* Ta3W6NbMo2 intermetallic (Immm): HSE06 hybrid DFT atomic volume 16 Å^3/atom